ordered GaSe0.5S0.5, atomically thin sheet by r²SCAN+D3(BJ) -> mean electron effective mass 0.22 m_e
InAl3P2As2 (space group Pmm2), +1.6% uniaxial strain along [100] by PBEsol+D3 -> mean electron effective mass 0.32 m_e
tetragonal InLiO2, (001) in-plane biaxial strain of +3% by PBEsol -> mean electron effective mass 0.31 m_e
AlScO3 (space group P3m1) by MS2 -> mean electron effective mass 0.44 m_e
SnSiO4 (space group F-43m) by PBEsol -> mean electron effective mass 0.49 m_e
Zr2PbBaO6 (space group Amm2, No. 38) by PBEsol -> mean electron effective mass 0.65 m_e
CsRbPb2F6 (space group P4/mmm) by PBE+D3(BJ) -> mean electron effective mass 0.46 m_e
Ti3Ca2BaO9 (space group Cmmm, No. 65), using the BaSr2Ti3O9 cell parameters by PBE -> mean electron effective mass 0.58 m_e
BaAl2B2O7 (space group R32) by PBEsol -> mean electron effective mass 0.54 m_e
ordered PbZr0.5Ti0.5O3 (space group Pmm2, No. 25), (001) in-plane biaxial strain of +1.5% by PBEsol (remark: doubtful: the cells may differ in a second way, such as a distortion that only some of them made, so their differences needn't come from the stated change) -> mean electron effective mass 0.90 m_e
Cu4ScGa3O8 (space group P-3m1) by LDA -> mean electron effective mass 0.50 m_e
SnHfSSe3 (space group P3m1, No. 156), (0001) in-plane biaxial strain of +1% by r²SCAN+D3(BJ) -> mean electron effective mass 0.42 m_e
ordered Ge1.5Si1.5N4 (space group P31c, No. 159), (0001) in-plane biaxial strain of +3% by GLLB-SC -> mean electron effective mass 0.35 m_e
AlGa2ScO6 (space group Cm, No. 8), (100) in-plane biaxial strain of +0.75% by LAK -> mean electron effective mass 0.37 m_e
PbFBr (space group P4/nmm, No. 129), using the PbFCl cell parameters by WC -> mean electron effective mass 0.37 m_e
AlBiO3 (space group P63/mmc, No. 194) by PBE+D3(BJ) -> mean electron effective mass 0.27 m_e